Calculated properties

- amorphous HfO2 with 6.7 OH per nm², HfCl4 adsorbed on a full inhibitor layer of pinacolborane (bound by HBpin + H* → BC6H12O2* + H2; 3.3 per nm²), 1.19 nm² cell, gas at 10 Pa: transition-state theory on rev-vdW-DF2//r²SCAN+rVV10 (remark: not checked against measurements; one patch of a glass that a learned potential made; with estimated vibrations) log10 of the equilibrium fractional coverage by the intact molecule, ignoring reactions (250 °C) -9.7
- wurtzite CoO(0001) with 5.7 bridging OH per nm² (a model of cobalt's native oxide), tricarbonyl(trimethylenemethane)ruthenium adsorbed on a full inhibitor layer of (dimethylamino)trimethylsilane (bound by SiMe3(NMe2) + H* → SiC3H9* + C2H7N; 2.8 per nm²), less one molecule per cell,, 1.40 nm² cell, gas at 10 Pa: transition-state theory on optB88-vdW//r²SCAN+rVV10 (remark: not checked against measurements; this method nearly closes the oxide's gap; with estimated vibrations) log10 of the equilibrium fractional coverage by the intact molecule, ignoring reactions (250 °C) -5.3
- clean (0001) facet of Ru, (cyclopentadienyl)tris(dimethylamido)hafnium adsorbed on a full inhibitor layer of (dimethylamino)trimethylsilane (bound by SiMe3(NMe2) → SiC5H14N* + ½ H2; 1.9 per nm²), 1.57 nm² supercell, gas pressure 10 Pa: transition-state theory on optB88-vdW//r²SCAN+rVV10 (remark: not checked against measurements; with estimated vibrations) log10 of the equilibrium fractional coverage by the intact molecule, ignoring reactions (250 °C) -7.2
- amorphous MoO3 with 4.1 OH/nm² (model of the native oxide on Mo), H2O adsorbed on a full inhibitor layer of ethanol (bound by EtOH + OH* → C2H5O* + H2O; 3.4 per nm²), 1.46 nm² supercell, gas pressure 10 Pa: transition-state theory on rev-vdW-DF2//r²SCAN+rVV10 (remark: r2SCAN+rVV10 missed its lab check on layers' densities and losses; one patch of a glass that a learned potential made) log10 of the equilibrium fractional coverage by the intact molecule, ignoring reactions (250 °C) -9.3
- wurtzite-phase ZnO(0001) hydroxylated to a coverage of 5.6 bridge-bonded OH per nm², MoO2Cl2 adsorbed on a full inhibitor layer of aniline (bound by aniline + OH* → C6H6N* + H2O; 4.9 per nm²), 1.44 nm² supercell, gas pressure 10 Pa: transition-state theory on HSE06-D3(BJ)//r²SCAN+rVV10 (remark: not checked against measurements; the polar slab has an unscreened field; with estimated vibrations) log10 of the equilibrium fractional coverage by the intact molecule, ignoring reactions (400 °C) -10.1
- H-passivated Si(110) with a single H bonded to every outermost Si atom, MoCl5 adsorbed, 1.25 nm² supercell, gas pressure 10 Pa: transition-state theory on rev-vdW-DF2//r²SCAN+rVV10 (remark: not checked against measurements) log10 of the equilibrium fractional coverage by the intact molecule, ignoring reactions (250 °C) -9.0
- clean (110) facet of W, MoCl5 adsorbed on a full inhibitor layer of phenol (bound by phenol → C6H5O* + ½ H2; 2.7 per nm²), less one molecule per cell,, 1.48 nm² supercell, gas pressure 10 Pa: transition-state theory on r²SCAN+rVV10 (remark: not checked against measurements; with estimated vibrations) log10 of the equilibrium fractional coverage by the intact molecule, ignoring reactions (400 °C) 0.0
- amorphous SiO2 after drying, with exposed, strained Si and a free OH coverage of 1.4 per nm², bis(ethylcyclopentadienyl)ruthenium adsorbed on a full inhibitor layer of aniline (bound by aniline → C6H6N* + H*; 1.4 per nm²), less one molecule per cell,, 1.45 nm² supercell, gas pressure 10 Pa: transition-state theory on rev-vdW-DF2//r²SCAN+rVV10 (remark: not checked against measurements; crowded by its periodic images; one patch of a glass that a learned potential made; the slab has a lower form; with estimated vibrations) log10 of the equilibrium fractional coverage by the intact molecule, ignoring reactions (250 °C) -5.5
- bare TiN(100) slab, Mo(CO)6 adsorbed on a full inhibitor layer of 1-octanethiol (bound by OctSH → C8H17S* + ½ H2; 5.6 per nm²), less one molecule per cell,, 1.78 nm² supercell, gas pressure 10 Pa: transition-state theory on r²SCAN+rVV10 (remark: not checked against measurements; its electronic state is in doubt; the reference layer relaxed to a lower form; with estimated vibrations) log10 of the equilibrium fractional coverage by the intact molecule, ignoring reactions (250 °C) -9.1
- bare Cu(111), bis(cyclopentadienyl)dimethylhafnium adsorbed on a full inhibitor layer of acetic acid (bound by AcOH → C2H3O2* + ½ H2; 6.7 per nm²), less one molecule per cell,, 1.48 nm² cell, gas at 10 Pa: transition-state theory on optB88-vdW//r²SCAN+rVV10 (remark: not checked against measurements; with estimated vibrations) log10 of the equilibrium fractional coverage by the intact molecule, ignoring reactions (250 °C) -7.6
- hydroxylated monoclinic ZrO2(-111), with 4.5 bridging OH per nm², carrying the product of O-H* + RuCpEt(CO)2 → O-RuEt(CO)2* + CpH, H2 adsorbed, 1.33 nm² supercell, gas pressure 10 Pa: transition-state theory on optB88-vdW//r²SCAN+rVV10 (remark: not checked against measurements; the reference surface relaxed to a lower form) log10 of the equilibrium fractional coverage by the intact molecule, ignoring reactions (250 °C) -7.2
- W native oxide, modeled as a-WO3 with 4.1 OH/nm², H2 adsorbed on a full inhibitor layer of acetic acid (bound by AcOH + OH* → C2H3O2* + H2O; 3.4 per nm²), 1.46 nm² supercell, gas pressure 10 Pa: transition-state theory on rev-vdW-DF2//r²SCAN+rVV10 (remark: r2SCAN+rVV10 missed its lab check on layers' densities and losses; one patch of a glass that a learned potential made; the reference surface relaxed to a lower form) log10 of the equilibrium fractional coverage by the intact molecule, ignoring reactions (250 °C) -7.3